First-principles data

r2SCAN predicts that a GdNiSb₂(1 0 1) slab (No. 129) (outermost layer Sb, subsurface NiSb) has an E_vac − E_F of 4.49 eV.

r2SCAN gives a LaRu₂RhB₂(0 0 1) slab (No. 65) (outermost layer LaB₂, subsurface Ru₂Rh) an E_vac − E_F of 1.83 eV.

r2SCAN gives a PrRhGe₃(1 0 1) slab (No. 107) (outermost layer a half-occupied layer of Pr, subsurface Ge) an E_vac − E_F of 3.26 eV.

r2SCAN predicts that a LuAgSn(112̄1) slab (No. 189) (outermost layer 2 Sn, subsurface 2 Lu) has an E_vac − E_F of 4.22 eV.

r2SCAN gives a La₂RuRh₃P₄(0 0 1) slab (No. 115) (outermost layer a half-occupied layer of La, subsurface P) an E_vac − E_F of 1.66 eV.

r2SCAN predicts that a SrMg₂InGe(0 0 1) slab (No. 107) (outermost layer In, subsurface 2 Mg) has an E_vac − E_F of 4.40 eV.

r2SCAN gives an Y₂Ni₂Sn(1 0 1) slab (No. 71) (outermost layer Y, subsurface 2 Ni) an E_vac − E_F of 2.62 eV.

r2SCAN gives a NiAuBi₂(101̄0) slab (No. 164) (outermost layer Bi, subsurface NiAu) an E_vac − E_F of 4.21 eV.